First-principles data

1. monoclinic HI$_{2}$ (C2/m): r2SCAN+rVV10 nearest neighbours (H–H) 0.74 Å, nearest neighbours (I–I) 2.90 Å